PBEsol predicts that KMnVF6 (space group P312) has a formation energy of -2.7 eV/atom. HSE06 predicts that Hf3S5Te (space group P3m1) (remark: doubtful: it includes the strain energy of another functional's geometry) has a formation energy of -1.6 eV/atom. rev-vdW-DF2 gives SeO2 (selenious anhydride) (space group C2/c) (remark: doubtful: it relaxed to a cell whose proportions differ from the given one's by over 8%) a formation energy of -0.7 eV/atom. In experiments on SeO2 (P42/mbc), the formation enthalpy is -225.4 kJ/mol (298 K). MACE-MPA-0 (machine-learned potential) gives Ag5Cu2Au (space group P1) a formation energy of 0.0 eV/atom. LDA gives Y3RhPd2Ga3 (space group P-62m) (remark: doubtful: it includes the strain energy of another functional's geometry) a formation energy of -0.9 eV/atom. RPA@r2SCAN predicts that KNbS3 (space group Amm2) (remark: doubtful: it includes the strain energy of another functional's geometry) has a formation energy of -1.2 eV/atom. r2SCAN predicts that MoRh (space group Pmma) has a formation energy of -0.2 eV/atom. LAK gives HfZrSnSe6 (space group P3m1) (remark: doubtful: it includes the strain energy of another functional's geometry) a formation energy of -0.7 eV/atom. r2SCAN predicts that AgCeCu2 (space group P63/mmc) (remark: doubtful) has a formation energy of -0.1 eV/atom. rVV10 gives C6H10BrNPbS2 (space group P-1) a formation energy of -0.3 eV/atom. RPA@r2SCAN gives SbN2F5 (space group Immm) a formation energy of -1.7 eV/atom. r2SCAN gives CuCoNiSn2 (space group P3m1) a formation energy of 0.1 eV/atom.